First-principles data

- Fe2Co3Ge (P-3m1): DFT-HSE06 N(E) within ~0.4 eV of E_F 0.097 states/eV per atom, spin polarisation in the vicinity of the Fermi level 88.22 %, maximum site-projected spin moment 3.339 Bohr magnetons
- titanium tantalum nitride Ti₃TaN (Pm-3m), C_{N}, 1 out of 8: DFT-r2SCAN ΔE_sub 2.3 eV
- intermetallic TaMoNiAl (F-43m), (110) surface, 6.5 Å slab: r²SCAN+rVV10 vacuum work function 4.6 eV
- TaCo2Ni, (0001) film, about 12 Å thick (on the ordered crystal's own axes): DFT-HSE06 calculated VBM–CBM gap 0.0 eV
- tin platinum sulfide Sn₂PtS₆ (C2/m), sheet, 1 monolayer: HSE06@PBE VBM depth below vacuum 6.9 eV
- indium aluminum phosphide InAlP₂ (P-4m2), neutral Arᵢ, 32-atom supercell, referenced to the pure elements: DFT (LDA) (remark: doubtful: it includes the strain energy of another functional's geometry) E_f 4.0 eV
- Fe₄Sb₄Se₃S (P1): DFT-r2SCAN enthalpy of formation -0.2 eV atom⁻¹
- intermetallic Ca₂Ni₂Zn (Immm), neutral Va_{Ni}, 40-atom supercell, referenced to the pure elements: DFT-r2SCAN E_f 0.7 eV
- vanadium oxytrifluoride (P2₁/c), sheet, 1 monolayer: HSE06+D3(BJ) calculated min. direct gap 5.496 eV
- CrPO₅, Si_{P} in a sheet, 1 out of 4: DFT-HSE06 (remark: doubtful) VBM depth below vacuum 8.3 eV
- TlHSnF6 (P1): DFT (LDA) calculated largest gap near E_F 3.822 eV, calculated ε(lowest unoccupied) − ε(highest occupied) 3.822 eV
- intermetallic Ca₂Cu₃Zn (P6₃/mmc), (10-10) surface, 13.8 Å slab: DFT-PBEsol surface energy per unit area 0.8 J m-2
- cobalt palladium copper oxide Co₅PdCu₂O₂ (I4/mmm): DFT-r2SCAN N(E) within ~0.4 eV of E_F 0.612 states/eV per atom, spin polarisation in the vicinity of the Fermi level -54.26 %, maximum site-projected spin moment 1.757 Bohr magnetons
- tin platinum oxide SnPtO₄ (I4₁md): evGW0@r²SCAN calculated largest gap near E_F 2.785 eV, calculated ε(lowest unoccupied) − ε(highest occupied) 2.785 eV
- Ca3Cu2Zn2P4 (P-3m1), neutral H interstitial, 44-atom cell, from the pure elements: DFT (LDA) (remark: doubtful: it includes the strain energy of another functional's geometry) E_f 0.1 eV
- Pb₅S₃SeTe (Imm2), neutral Seᵢ, 30-atom supercell, referenced to the pure elements: TM (remark: doubtful: it includes the strain energy of another functional's geometry) E_f 0.9 eV
- molybdenum tungsten oxide MoWO₆ (P1): N12 (remark: doubtful) polycrystalline longitudinal sound velocity 5.817 km/s, transverse sound velocity v_t of the polycrystalline aggregate 2.682 km/s, elastic Debye temperature θ_D 374.2 K
- tantalum molybdenum nitride Ta₂MoN₃ (Pmc2₁), (010) surface, 8.9 Å slab: r²SCAN+SOC (remark: doubtful: it includes the strain energy of another functional's geometry) surface energy per unit area 3.0 J m-2
- RuCu5 (C2/m): PET-OMAD-S (machine-learned potential) volume 12 Å3/atom
- Ru2Al3 (I4/mmm), Mo substituting for Ru, 1 in 10: DFT-PBEsol N(E) within ~0.4 eV of E_F 0.337 states/eV per atom
- titanium manganese selenide TiMnSe₄ (C2/m), sheet, 2 ML: r²SCAN+rVV10 N(E) within ~0.2 eV of E_F 0.246 states/eV per atom, spin polarisation in the vicinity of the Fermi level 74.36 %, maximum site-projected spin moment 3.328 Bohr magnetons
- LaNi6Ge4 (P-6m2), Zn substituting for Ge (9-fold site), 1 in 12: DFT-r2SCAN lattice parameter along the a axis 6.791 Å, lattice constant c 3.851 Å, average nearest-neighbor distance at the 9-coordinate dopant site 2.451 Å, relative change in mean atomic volume -0.005 %
- Rb2NiAs2 (Cmcm), neutral Ni-on-As antisite, 30-atom cell: r²SCAN+rVV10 net magnetic moment of the simulation cell (spin only) 1 Bohr magnetons, maximum site-projected spin moment 0.702 Bohr magnetons
- tetragonal YOCl (P4/nmm), (100) surface, 7.7 Å film: DFT-r2SCAN surface energy per unit area 0.8 J m-2